Simulation summary

We ran DFT-HSE06 on a Pt dopant on an In site in wurtzite InN (P6_3mc) (remark: an unsure finite-size correction; spin-orbit coupling matters here, and is left out; less sure for a partly filled d or f shell; a lower state may be missing; this method missed its lab check) and found that its (2+/+) charge transition level above the VBM is 0.50 eV and its (2+/+) charge transition level below the CBM is 0.18 eV.

When a N dopant on an O site complexed with a Ga dopant on a Zr site in monoclinic ZrO2 (most favourable atomic arrangement for each defect charge) is calculated with DFT-r2SCAN (remark: not checked against measurements), the (3+/2+) charge transition level above the VBM is 0.75 eV, the pressure coefficient of the (+3/+2) charge transition level with respect to the valence band edge is -16 meV/GPa and the linear pressure coefficient of E_CBM − ε(+3/+2) is 17 meV/GPa.